Crystal & Space group & System & Functional & Remark & Result \\
\hline
Mn$_4$WHf & No. 216 & uniaxial strain ∥ [111]: +4.5% & OFR2 & doubtful: the average over energy may be far from the value at the Fermi level itself, and can even change the other way & density of states within about 0.2 eV of the Fermi level 1.565 states/eV per atom \\
ReNb$_2$Se$_4$Te$_2$ & No. 156 & - & r2SCAN+rVV10 & - & density of states within about 0.2 eV of the Fermi level 0.857 states/eV per atom \\
Al$_5$Ru & No. 164 & - & WC & - & density of states within about 0.2 eV of the Fermi level 0.462 states/eV per atom \\
In$_5$RhSc & No. 123 & - & DFT-r2SCAN & - & density of states within about 0.2 eV of the Fermi level 0.298 states/eV per atom \\
Pt$_2$Si$_3$ & No. 194 & uniaxial strain ∥ [11$\bar{2}$0]: -0.5% & LDA (VWN) & - & density of states within about 0.2 eV of the Fermi level 0.303 states/eV per atom \\
Fe$_3$NiO$_6$ & No. 65 & -4.5% uniaxial deformation along [001], cell otherwise fixed & AM05 & - & density of states within about 0.2 eV of the Fermi level 0.814 states/eV per atom; spin polarisation near the Fermi level 1.31 %; largest spin moment on one atom 2.805 μB \\
SnCuNi$_2$ & No. 216 & - & LDA (VWN) & - & density of states within about 0.2 eV of the Fermi level 0.551 states/eV per atom; mean Fermi velocity 6.211 10⁵ m/s \\
beta-ZrSi & - & - & WC & - & density of states within about 0.2 eV of the Fermi level 0.278 states/eV per atom; mean Fermi velocity 4.794 10⁵ m/s \\
Rh$_2$NpGe$_2$ & No. 139 & biaxial ε$_∥$ = +1.5%, (110) plane & AM05 & - & density of states within about 0.2 eV of the Fermi level 2.119 states/eV per atom; spin polarisation near the Fermi level 78.83 %; largest spin moment on one atom 3.757 μB \\
NiCoMn$_5$ & No. 160 & biaxial ε$_∥$ = +1%, (0001) plane & r2SCAN+rVV10 & - & density of states within about 0.2 eV of the Fermi level 1.347 states/eV per atom; energy relative to the unstrained cell 4.116 meV/atom; mean in-plane stress, positive in tension 6.142 GPa \\
Al$_6$TaTi & No. 12 & - & DFT-PBEsol & - & density of states within about 0.2 eV of the Fermi level 0.318 states/eV per atom \\
CoYSi$_2$ & No. 63 & - & DFT-PBEsol & - & density of states within about 0.2 eV of the Fermi level 0.498 states/eV per atom \\